Simulation summary

With HSE, we obtain for MgRuGe2O6 (C2/m) (on the lattice of MgRuPb2O6) a magnetic moment of 0.18 μ_B/atom.
With SCAN+rVV10, we obtain for ordered Si0.5Ge0.5C (P-4m2, tetragonal) a V/N of 11.0 Å³ per atom.
Experiment gives unstrained GaP (cubic, F-43m) a static permittivity of 11.1. Calculations on wurtzite GaP (P63mc) (-1.5% biaxial strain in the (10-10) plane) with r²SCAN yield a static k value of 10.9.
Calculations on SiSe2 (I-42d, tetragonal) with GGA-PBEsol yield a VRH shear modulus G of 15.33 GPa, an aggregate Young's modulus Y (VRH) of 37.58 GPa, a single-crystal elastic constant C11 of 45.59 GPa, a single-crystal elastic constant C12 of -1.91 GPa, a single-crystal elastic constant C13 of 22.39 GPa and a single-crystal elastic constant C33 of 38.07 GPa.